Simulation summary

crystal	space group	method	result
orthorhombic Sc2SrTe4	Cmcm	r²SCAN+rVV10	electrons per atom (filled shells, Sc 3d) 1.7; band centre from the valence band top (filled shells, Sc 3d) -2.50 eV; electrons per atom (filled shells, Te 5s) 1.8; band centre from the valence band top (filled shells, Te 5s) -10.85 eV; electrons per atom (filled shells, Te 5p) 4.9; band centre from the valence band top (filled shells, Te 5p) -2.43 eV
cubic C12La21Mn8Sn7	Fm-3m	r2SCAN	electrons per atom (filled shells, La 5d) 2.0; band centre from the Fermi level (filled shells, La 5d) -1.96 eV; electrons per atom (filled shells, La 4f) 0.1; band centre from the Fermi level (filled shells, La 4f) -1.64 eV; electrons per atom (filled shells, Mn 3d) 5.6; band centre from the Fermi level (filled shells, Mn 3d) -2.78 eV